Calculated properties

Compound, Symmetry, Case, Method, Result
Zr2NiAu, Pmc21, -, r²SCAN, lattice constant a 4.240 Å; lattice constant b 5.504 Å; lattice constant c 6.360 Å; density 9.802 g/cm³; mean distance to the nearest neighbour 2.685 Å
ordered Hf0.2Zr0.8SeTe, P3m1, +1.5% strain applied along the [1-100] axis, r2SCAN+rVV10, lattice constant a 3.928 Å; lattice constant c 32.39 Å; density 6.101 g/cm³; mean distance to the nearest neighbour 2.774 Å; shortest distance from Te to its first shell of neighbours 2.866 Å; longest distance from Te to its first shell of neighbours 2.930 Å